Computed values

Crystal; Space group; Method; Remark; Result
PtSe₄; P2₁/c, monoclinic; HSE06; -; theoretical band gap with spin-orbit coupling 0.00 eV
Be₂(PO₄)(OH)·2H₂O; P2₁/c, monoclinic; r2SCAN+rVV10; -; "energy above hull 0.0 meV/atom; cohesive energy 4.82 eV/atom; density 2.07 g/cm³"
NaSrTmCl₆; P-31c, trigonal; r2SCAN+rVV10; -; "mean Bader charge (Na) 0.90 e; mean Bader charge (Sr) 1.63 e; mean Bader charge (Tm) 2.13 e; mean Bader charge (Cl) -0.78 e"
La₂NiCu₃Si₄; P-4m2, tetragonal; r2SCAN; -; resistivity times mean free path along worst axis 13.9 ×10⁻¹⁶ Ω m²
C15H12N2O6; P-1; HSE06; -; theoretical band gap 3.87 eV
Ce₂Ru₂Pb; Cmmm, orthorhombic; r2SCAN; -; states at Fermi level with spin-orbit coupling 0.69 per eV per atom
La₆IrZn₅; Cmmm, orthorhombic; r2SCAN; -; "absorption of a small sphere in water (400 to 700 nm) 18 μm²/μm³; absorption of a small sphere in water (700 to 1350 nm) 5.5 μm²/μm³"
Hf₃NiIr₂ZnAl₂; Amm2, orthorhombic; r2SCAN; -; "reflectance (450 nm) 53 %; reflectance (550 nm) 49 %; reflectance (633 nm) 54 %; reflectance (650 nm) 54 %"
K₂NaPuO₅; Immm, orthorhombic; r2SCAN; -; theoretical band gap 1.84 eV
YbPd2Ge2; I4/mmm; r2SCAN; -; "quadrupole coupling size (Ge) 20.2 MHz; highest NQR line (Ge) 3.36 MHz"
Mg₂RhSn₂; C2/m, monoclinic; r2SCAN; metallic, and in good metals electrons carry most of the heat; "bulk over shear modulus 3.53; longitudinal sound speed 3.79 km/s; transverse sound speed 1.72 km/s; mean sound speed 1.94 km/s; Debye temperature 208 K; minimum lattice thermal conductivity 0.52 W/(m K)"
CuAsSe₂; Pnma, orthorhombic; HSE06; -; "theoretical least direct gap 0.94 eV; theoretical band gap with spin-orbit coupling 0.92 eV"